formula  symmetry  system  method  remark  result
Ti2NbCo6Pt3  Pm  Fe substituting for Pt (next to 8 Co, 2 Nb and 2 Ti), 1 in 6  HSE12s  -  electronic density of states near the Fermi level (within about 0.4 eV) 0.436 states/eV per atom; spin polarization near E<sub>F</sub> 13.47 %; cell spin magnetic moment 18.32 Bohr magnetons; maximum spin magnetic moment on a single atom 3.127 Bohr magnetons
CHf<sub>2</sub>N<sub>4</sub>  P-3m1  -  vdW-DF-C09  -  average volume per atom 12 A^3/atom
Mg4Se2IBr3  Cm  -  HSE06+D3(BJ)  -  calculated energy band gap 3.8 eV
CdPb<sub>4</sub>S<sub>5</sub>(001) surface  I4/m  5.9 Å thick layer  HSE06 hybrid DFT  -  surface energy 0.1 J m⁻²
Ge<sub>2</sub>MoVZr  Pmc2<sub>1</sub>  -  LAK  doubtful: it includes the strain energy of another functional's geometry  ΔE<sub>f</sub> -0.3 eV/atom
BaPd<sub>6</sub>Si<sub>4</sub>  P-6m2  -  BEEF-vdW  -  electronic density of states near the Fermi level (within about 0.4 eV) 0.418 states/eV per atom
In5Te2Se2S  R3m  (11-20) surface, 8.3 Å film  DFT (PBEsol)  -  mean nearest-neighbour (NN) spacing 2.752 angstrom; geometric slab thickness excluding atomic radii 7.081 angstrom; closest atom–atom distance 2.542 angstrom
Br<sub>2</sub>Cl<sub>4</sub>K<sub>2</sub>Zr  I4/m  -  DFT (PBEsol)  doubtful  harmonic average of the effective mass of holes over crystal directions 2.026 m_0
Al<sub>6</sub>Cu<sub>2</sub>Mo  P-3m1  neutral Cu<sub>Mo</sub>, vs. pure elements, 36 atoms/cell  MACE-MPA-0 (machine-learned potential)  -  energy of formation -1.3 eV
AgCu<sub>2</sub>PSe<sub>4</sub>(100) surface  I-42m  11.4 Å thick layer  DFT (PBEsol)  -  surface energy 0.4 J m⁻²
In<sub>2</sub>NSc<sub>6</sub>  Fm-3m  neutral V<sub>N</sub>, vs. pure elements, 36 atoms/cell  DFT (PBEsol)  -  energy of formation 4.9 eV
GaNiO<sub>4</sub>Zn  Imma  -  r2SCAN meta-GGA  -  length of lattice vector a 5.910 angstrom; lattice constant b 5.919 angstrom; unit-cell edge length c 8.036 angstrom
AuCoS2  R-3m  (11-20) surface, 10.0 Å film  HSE06 hybrid DFT  -  calculated minimum direct band gap 1.444 eV
rhombohedral barium bismuthate  -  Co<sub>Bi</sub> (site 2 of 2), site fraction 1/6  r2SCAN+rVV10  -  substitution energy E<sub>sub</sub> 0.7 eV
In<sub>7</sub>Mg  Fm-3m  Cd<sub>Mg</sub>, site fraction 1/4  MS1  doubtful: it includes the strain energy of another functional's geometry  substitution energy E<sub>sub</sub> 0.5 eV
Ca3Ni7Ge2  R-3m  -  LAK  -  calculated energy band gap 0.0 eV
HfScZr<sub>2</sub>  P4/mmm  -  r2SCAN meta-GGA  -  length of lattice vector a 4.534 angstrom; unit-cell edge length c 4.513 angstrom
ZrAu2Al2  -  (100) film, about 8 Å thick, with In for the outermost Al  DFT (PBEsol)  -  mean nearest-neighbour (NN) spacing 2.641 angstrom; thickness between the outermost atoms 8.137 angstrom
Au<sub>4</sub>HfHg  C2/m  -  AM05  -  electronic density of states near the Fermi level (within about 0.4 eV) 0.325 states/eV per atom
AsTi<sub>3</sub>  I-4  Nb<sub>Ti</sub> (next to 2 As and 10 Ti), site fraction 1/24  PET-OMat-S (machine-learned potential)  -  substitution energy E<sub>sub</sub> 0.1 eV
Cd<sub>3</sub>Hg<sub>2</sub>SeTe<sub>4</sub>(11-20) surface  R3m  9.1 Å thick layer  HSE06 hybrid DFT  -  conduction band minimum below the vacuum level 3.9 eV
AlPd<sub>2</sub>Sr  P6<sub>3</sub>/mmc  neutral Pd<sub>Al</sub>, vs. pure elements, 32 atoms/cell  r2SCAN meta-GGA  doubtful  energy of formation 1.1 eV
In<sub>3</sub>Ni<sub>7</sub>(010) surface  C2/m  7.6 Å thick layer  BLYP  -  electronic density of states near the Fermi level (within about 0.2 eV) 1.018 states/eV per atom
HfSe<sub>8</sub>TiZr<sub>2</sub>  P3m1  Te<sub>Se</sub> (site 7 of 8), site fraction 1/32  rVV10  -  substitution energy E<sub>sub</sub> 0.9 eV
CaLaAgTe3  P21/m  (110) surface, 7.7 Å film  HSE06 hybrid DFT  doubtful: it includes the strain energy of another functional's geometry  surface energy 0.5 J m⁻²
Fe<sub>7</sub>Ni<sub>2</sub>Pt<sub>3</sub>  P2/m  W<sub>Fe</sub> (site 4 of 5), site fraction 1/14  r2SCAN meta-GGA  -  electronic density of states near the Fermi level (within about 0.4 eV) 0.631 states/eV per atom; spin polarization near E<sub>F</sub> -55.64 %; cell spin magnetic moment 41.14 Bohr magnetons; maximum spin magnetic moment on a single atom 3.074 Bohr magnetons
As<sub>3</sub>MgRh<sub>6</sub>Si  P-6m2  neutral Si<sub>As</sub>, vs. pure elements, 33 atoms/cell  HSE06 hybrid DFT  doubtful: it includes the strain energy of another functional's geometry  energy of formation -0.6 eV
Al<sub>4</sub>NbRu<sub>5</sub>(101) surface  P4/mmm  8.9 Å thick layer  HSE06 hybrid DFT  -  WF 4.0 eV
BaMg2S3  Immm  (010) surface, 12.9 Å film  HSEsol  -  conduction band minimum below the vacuum level 2.7 eV
GaN<sub>4</sub>ScY<sub>2</sub>(010) surface  C2/m  6.5 Å thick layer  DFT (PBEsol)  -  surface energy 1.9 J m⁻²
Br<sub>3</sub>RbTl  R-3  Zn<sub>Tl</sub> (site 1 of 2), site fraction 1/6  r2SCAN+D3(BJ)-ATM  -  substitution energy E<sub>sub</sub> -0.1 eV
LaCuIrGe2  I-4m2  (100) surface, 6.3 Å film  HSE06 hybrid DFT  -  calculated energy band gap 0.0 eV